DFT results

the aqueous equilibrium [TaO(C6H4O2)(OH)2(H2O)]⁻ ⇌ [TaO(C6H4O2)(OH)3]²⁻ + H⁺, ligand, in any protonation state: catecholate by ωB97M-V/SMD//B3LYP-D4 with no outer waters and a literature proton hydration energy (remark: this method missed its lab check; the method's mean absolute error on like measurements is 4.1 log units) → pKa at 25 °C 10.1, standard Gibbs energy of reaction at 25 °C 57.9 kJ/mol
loss of H⁺ and H2O from [Hf(HPO4)(H2O)6]²⁺ to give [Hf(HPO4)(OH)(H2O)4]⁺ in aqueous solution, ligand, in any protonation state: phosphate by PBE0-D3(BJ)/SMD//B3LYP-D4 with no outer waters and a literature proton hydration energy (remark: the same calculation in ωB97M-V/SMD missed its lab check; the method's mean absolute error on like measurements is 4.1 log units) → pKa at 25 °C -3.7